Formula	Space group	Theory	Result
tetragonal Nb2S5	No. 139	DFT-LDA	density 2.476 g/cm³; mean distance to the nearest neighbour 2.302 Å; lattice constant a 6.393 Å; lattice constant c 11.36 Å; mean distance from the S site to its 2 nearest neighbours 2.319 Å
Pb2TiSiO6	Fm-3m	GGA-PBEsol	density 8.819 g/cm³; mean distance to the nearest neighbour 2.014 Å; lattice constant a 7.615 Å; mean distance from the Si site to its 6 nearest neighbours 1.825 Å